Simulation summary

| formula | case | functional | remark | result |
|---|---|---|---|---|
| acid–base equilibrium [Pd(OH)2(H2O)4]²⁺ ⇌ H⁺ + [Pd(OH)3(H2O)3]⁺ in aqueous medium | - | ωB97M-V/SMD//B3LYP-D4 with 12 explicit outer waters plus a DLPNO-CCSD(T) correction found without them | the same calculation in ωB97M-V/SMD missed its lab check; the method's mean absolute error on like measurements is 1.9 log units; a structure keeps a stray imaginary mode | acid dissociation exponent at 25 °C -0.8 |
| pristine Ru(0001) | reaction HfCp(NMe2)3 → Hf(C5H5)(NMe2)2* + NMe2* (HfCp(NMe2)3 = (cyclopentadienyl)tris(dimethylamido)hafnium) at a full inhibitor layer of bis(dimethylamino)dimethylsilane (bound by SiMe2(NMe2)2 → SiC6H17N2* + ½ H2; 1.9 per nm²), 1.57 nm² periodic slab model | rev-vdW-DF2//r2SCAN+rVV10 | not checked against measurements; a product has no bond to the surface, and might desorb; the inhibitors move aside, over an unknown barrier | ΔE_rxn (separated reactants → adsorbed products) 1.01 eV |